When gaseous LuF (name: lutetium monofluoride) is calculated with ωB97M-V//ωB97X-D3(BJ), the Lu 6s contribution to the orbital from which the electron is removed in vertical ionisation is 90 %, the hole-orbital weight outside the occupied free-atom shells (vertical ionization) is 5 % and the root-mean-square (RMS) radius of the orbital from which the electron is removed in vertical ionization is 2.0 Å.